| Compound | Symmetry | Case | Theory | Result |
|---|---|---|---|---|
| Bi₄O₇ | P1̄ | -3% biaxial strain in the (100) plane | r²SCAN | distance from bismuth to the furthest atom in its first coordination sphere 2.727 Å; strain perpendicular to the (100) plane 2.154 % |
| Al₂BiLaO₆ | Imm2 | - | HSE | distance from bismuth to the furthest atom in its first coordination sphere 3.046 Å |